P on an Al site at the Σ3 (112)[1-10] symmetric tilt grain boundary of L1_2-ordered Al3Sc, substitutional at an Al site 0.4 Å from the GB plane, one solute per 1.64 nm² by r2SCAN (remark: not checked against measurements) => impurity segregation energy with respect to a substitutional lattice site in bulk Al3Sc (negative if bound) -1.22 eV